Computed values

ZrS3 (No. 11) ((001) plane strained biaxially by +2%) was studied in GFN1-xTB (tight binding) (remark: doubtful: it relaxed to a cell whose proportions differ from the given one's by over 8%; without LO-TO splitting), where its ω_max(Γ) equals 495 cm⁻¹. As measured, unstrained ZrS3 (P21/m) has a highest zone-centre phonon of 530 cm⁻¹ (298 K, Ag mode, Raman). Within DFT (PBEsol), tetragonal MgF2 is found to have a lowest Γ-point phonon frequency excluding acoustic modes (imaginary reported as negative) of 83.30 cm⁻¹, a ⟨ε∞⟩ of 1.999, a mean long-wavelength refractive index of 1.414 and a refractive index difference ne − no of 0.011. Measurements on it find an electronic permittivity of 1.91 (rutile), a refractive index of 1.39 (at 500 nm, wavelength approximate) and a size of the birefringence of 0.012 (single crystal, at 589.3 nm). ZrPtS2Se2 (No. 10) was studied in PBE+D3(BJ), where its E_form equals -0.9 eV atom⁻¹. Within DFT (PBE), NbMo3S8 (P-6m2) is found to have a mean density of states in a window of roughly ±0.4 eV centred on EF of 0.190 states/eV per atom. An isolated sheet of ZrSn2S6 was studied in HSE06@PBE, where its calculated direct band gap equals 2.332 eV. Within PET-OMAD-S (machine-learned potential), CdZn3S4 (No. 156) is found to have an elastic stiffness c44 of 22.95 GPa, a νH of 0.327, a longitudinal sound speed in the polycrystalline material of 4.914 km s⁻¹, a transverse sound velocity vt of the polycrystalline aggregate of 2.490 km s⁻¹ and a θD^el of 303.5 K. Within HSE06@PBE, scotlandite (PbSO3) (remark: doubtful: the step to a band edge, which was taken from another method's bands, may not hold here) is found to have a calculated direct band gap of 4.426 eV. Within DFT (PBEsol), Cu2InAlO4 (No. 12) (shear strain of +4.5% between the [001] and [010] directions) is found to have a mean distance to the closest neighbouring atom of 1.882 angstrom, a smallest first-neighbour distance of copper of 1.837 angstrom and a maximum first-shell Cu–neighbour separation r_max of 1.843 angstrom. Al8O8TeSe3 (C2/m) (at 7.5 GPa) was studied in DFT (PBEsol), where its maximum first-shell O–neighbour separation r_max equals 1.903 angstrom and its change in cell volume equals -5.316 %. ZrTiSi2 (No. 11) was studied in DFT (PBE), where its smallest first-neighbour distance of titanium equals 2.612 angstrom and its maximum first-shell Ti–neighbour separation r_max equals 2.862 angstrom. Mg2Fe2OF6 (Fd-3m) was studied in PBE+U, where its max. atomic spin moment ms equals 3.780 μB. ZnS (No. 156) was studied in DFT (PBEsol), where its length of lattice vector a equals 3.787 angstrom, its length of lattice vector c equals 30.95 angstrom, its mass density equals 4.209 g/cm3, its mean distance to the closest neighbouring atom equals 2.319 angstrom, its smallest first-neighbour distance of zinc equals 2.318 angstrom and its maximum first-shell Zn–neighbour separation r_max equals 2.324 angstrom. Experiment gives ZnS (α (hexagonal), P63mc) a density of 4.09 g/cm³ (theoretical density).